Crystal  Space group  Theory  Remark  Formation energy referenced to the Pm phases of InGa5P3As3 and InGa5P3Sb3 [meV/atom]
InGa5P3SbAs2  Pm  PBE+SOC  doubtful: it includes the strain energy of another functional's geometry  7.595